First-principles data

* RuCl4···HCOOH precursor complex on the gas-phase protolysis pathway to Ru(HCOO)Cl3 + HCl, multiplicity: singlet: ωB97X-D3(BJ) Ru-Cl distance (bond that the reaction breaks) 2.20 Å, Ru-Cl Mayer bond order (bond that the reaction breaks) 0.98, H-O distance (bond that the reaction breaks) 0.98 Å, H-O Mayer bond order (bond that the reaction breaks) 0.90, Ru-O distance (bond that the reaction forms) 2.22 Å, Ru-O Mayer bond order (bond that the reaction forms) 0.28
* interstitial H in amorphous In-Ga-Zn oxide (In:Ga:Zn = 1:1:2), mean over samples, Fermi level at the conduction band minimum, against ½H2: DFT-r2SCAN (remark: a learned potential made the glass; the activation energy is too high, to judge by measurements) lowest formation energy plus long-range migration barrier (charge +1) 0.01 eV
* perovskite CaTiO3 with 1 In for Ti and 1 interstitial H in 8 formula units, lowest arrangement found, stress-free, space group P1, pseudocubic axes a ≤ b ≤ c: PBEsol on r2SCAN+rVV10 geometries (remark: not checked against measurements) mean Born effective charge of Ca along a 2.49 e, mean Born effective charge of Ca along b 2.42 e, mean Born effective charge of Ca along c 2.42 e, mean Born effective charge of Ti along a 6.25 e, mean Born effective charge of Ti along b 6.10 e, mean Born effective charge of Ti along c 6.02 e
* RhSi (rhodium silicide) [Pnma, No. 62], lanthanum diffusing by the vacancy mechanism, at a Si lattice site with a paired Si vacancy, cell axes ordered b < a < c: DFT-r2SCAN (remark: this method missed its lab check; may not be converged with the cell's size) activation energy of diffusion at a fixed vacancy concentration 0.07 eV
* non-crystalline In-Ga oxide of metal composition In:Ga = 1:5, Ga atom (with a share of the trapped electrons; neighbours O at 1.89, 1.89 and 1.92 Å; nearest metal Ga at 2.45 Å; 2.78 Å from the defect) at interstitial H (charge -1; as a hydroxyl; nearest metals Ga at 2.3 Å, Ga at 2.8 Å, Ga at 2.8 Å, Ga at 2.8 Å and Ga at 3.2 Å): DFT-r2SCAN (remark: a learned potential made the glass; the structure isn't a minimum in HSE06; metals trap two of the electrons, and in HSE06 such forms are almost never as stable as charge +1) gain of s electrons in the atom's sphere (relative to the same atom without the defect) 0.13
* MgAl2O4 spinel [Fd-3m], interstitial Ru: DD-RSH-CAM (remark: a lower state may be missing; this method missed its lab check) lowest stable charge -2 e
* an adlayer of Al(CH3) on Al/Cu-terminated θ-CuAl2(101), 1.41 nm² cell: rev-vdW-DF2 (remark: lies above a mixture of thinner and denser layers in rev-vdW-DF2) work function (2.8 per nm²) 4.48 eV, mean Bader charge per adsorbate (2.8 per nm²) 0.44 e
* layered hexagonal (held flat) AlN with Mg on 12.5% of the cation sites and Hf on 12.5% of the cation sites, with the dopants filling whole columns along c, σ = 0, Al36Mg6Hf6N48 supercell: HSE06 on r2SCAN+rVV10 geometries (remark: not checked against measurements) energy relative to the wurtzite phase 143.6 meV per formula unit
* 2H-aluminum nitride, calcium substituting for aluminum next to titanium substituting for aluminum (Ca_Al–Ti_Al), charge 0, atom: Ti with 4 N at 1.85 to 1.96 Å, part of the defect: HSE06 ΔSCF on r2SCAN geometries (remark: such values missed their lab check, which had only other elements) core-level Ti 2p binding-energy shift (relative to Ti on Al's site at charge +1) -0.77 eV
* gas-phase MoCl4 + GeH3 → MoCl3 + GeH3Cl abstraction transition state, spin quartet: ωB97X-D3(BJ) magnitude of the imaginary frequency 171 cm-1, Mo-Ge distance (additional bond between the two reactants) 2.85 Å, Mo-Ge Mayer bond order (additional bond between the two reactants) 0.37, total Hirshfeld charge on the first reactant's atoms -0.18 e, net spin population on the first reactant's atoms 2.78
* rutile tin dioxide, aluminum substituting for tin next to aluminum substituting for tin (Al_Sn–Al_Sn), charge 0, spin 1, about C1 symmetry, nucleus: O with 1 Al at 2.11 Å and 2 Sn at 2.23 to 2.26 Å, 2.78 Å from the atom with the most spin: PBEsol on HSE06 geometries (remark: not a gapped ground state in this method) isotropic ¹⁷O hyperfine coupling a -10.6 MHz, axial ¹⁷O hyperfine coupling b (A∥ = a + 2b) -33.5 MHz, quadrupole coupling eQVzz/h of ¹⁷O -3.68 MHz, net spin on the atom (in its Voronoi cell) 0.523 electrons
* InAlP2 (P-4m2) at a substitutional Cd doping level of 1.4×10²¹/cm³ (12.5% of Al positions), ordered alloy, periodically repeated neutral dopants, lattice constants fixed at the undoped r2SCAN values, no SOC: LAK on r2SCAN geometries (remark: not checked against measurements) calculated band gap of the undoped host 2.322 eV
* Mg at the Σ7(321)[-111] symmetric tilt GB in bcc Mo, occupying Mo lattice sites, 5.38 solutes per nm²: PBEsol + Landauer transport (remark: the same calculation in r2SCAN missed its lab check on pure metals' clean boundaries; the solute changed the boundary's structure; may not be converged) specific resistance added to the clean boundary's 0.266 fΩ m², specific resistance 1.00 fΩ m², mean electron reflection probability 55.3 %, Landauer conductance per area 0.5507 ×10¹⁵ S/m²
* gaseous BF3(NCMe), name: (acetonitrile)trifluoroboron: binary-encounter-Bethe (BEB) theory on G0W0 levels//ωB97X-D3(BJ) (remark: not checked against measurements) electron energy at the peak of the ionization cross section 101 eV
* β-ZrF4(100) + 1 ZrF4 unit, reaction Zr* + 4 F* + SiBr4(g) → ZrF3Br(g) + SiFBr3(g) at the added Zr atom (originally bonded to 6 F), 1.54 nm² surface cell: RPBE//r2SCAN+rVV10 (remark: r2SCAN+rVV10 missed its lab check on which materials etch) overall reaction energy per atom removed -0.43 eV
* Ni diffusion along the coincidence interface between Rh (111) and the (0001) face of β-Si3N4, near-coincidence 25:3 cell, rotated through 30°, Si3N4 layer under 2% and 2% in-plane strain: DFT-r2SCAN (remark: this method missed its lab check; an idealized interface) migration barrier of the pair of substitutional Ni and a vacancy on Rh sites (along [-101]) 1.98 eV, migration barrier of the pair of substitutional Ni and a vacancy on Rh sites (along [1-21]) 1.98 eV, migration barrier of the Ni interstitial or interstitialcy (along [-101]) 2.03 eV, migration barrier of the Ni interstitial or interstitialcy (along [1-21]) 2.03 eV